First-principles data

formula  symmetry  case  theory  remark  result
NbVP  Pnma, No. 62  r2SCAN structure, axes b < a < c  HSE06 + Boltzmann transport with a constant mean free path  the same calculation in r2SCAN missed its lab check  ordinary weak-field Hall coefficient at 295 K (negative if electron-like) (field along a) -2.79 ×10⁻¹⁰ m³/C; ordinary weak-field Hall coefficient at 295 K (negative if electron-like) (field along b) -0.921 ×10⁻¹⁰ m³/C; ordinary weak-field Hall coefficient at 295 K (negative if electron-like) (field along c) -1.13 ×10⁻¹⁰ m³/C; ordinary weak-field Hall coefficient at 295 K (negative if electron-like) (averaged over directions) -1.61 ×10⁻¹⁰ m³/C
thermal ALD of Mo on Mo(110) using Mo(PF3)6 and H2O2  -  doses: 10 Pa for 2 s then 100 Pa for 10 s, with 5 s purges  a mean-field microkinetic model on rev-vdW-DF2 (worse than guessing on published processes)  this model missed its lab check; saturation is unsure, as dense layers rebuild the surface; no growth of Mo, with solid MoO2 favoured; that may be false, as this functional puts deposition too far uphill  net Mo growth per cycle (100 °C) 0.00 atoms/nm²; net Mo growth per cycle (200 °C) 0.00 atoms/nm²; net Mo growth per cycle (300 °C) 0.00 atoms/nm²; net Mo growth per cycle (400 °C) 0.00 atoms/nm²
Si vacancy on Mo/Si-terminated A15 Mo3Si(100)  -  ideal cut, lowest-energy termination  r2SCAN meta-GGA  not checked against measurements; a lower path may exist  Vineyard attempt frequency (along the slower of two perpendicular surface axes) 580 THz; magnitude of the saddle's imaginary frequency (along the slower of two perpendicular surface axes) 1.0 THz
AlN(0001), with NH2 on three in four of the top Al atoms and NH3 on the rest  -  reaction Ru(dmbd)(CO)3 → Ru(dmbd)(CO)2* + CO (Ru(dmbd)(CO)3 = tricarbonyl(2,3-dimethylbutadiene)ruthenium), 1.00 nm² cell  ωB97M-V//r²SCAN+rVV10  r2SCAN+rVV10 missed its lab check on barriers; a lower path may exist; the polar slab has an unscreened field; the saddle may be that of another motion  activation barrier (from the adsorbed state) 1.71 eV; transition-state energy (relative to the separated reactants) 1.00 eV